First-principles data

With LAK with a full core hole on r2SCAN geometries, we obtain for an O atom (of a hydroxyl; neighbours Ga at 1.92 Å (which has 4 O), In at 2.21 Å (6 O), Zn at 2.29 Å (5 O); H at 0.982 Å; 0.98 Å from the defect) at interstitial H (charge +1; as a hydroxyl; nearest metals Zn at 2.2 Å, Ga at 2.3 Å, In at 2.4 Å, In at 2.6 Å and Zn at 2.7 Å) in InGaZnO₄ in the amorphous state (1 eV broadening applied, energy calibrant: measured ZnO peak) (remark: not checked against measurements; a learned potential made the glass) an absolute height of the 1st of 2 peaks in the oxygen K-edge absorption spectrum of 1.39 Mb and an O K-edge absorption cross section at the 2nd of 2 peaks of 0.93 Mb.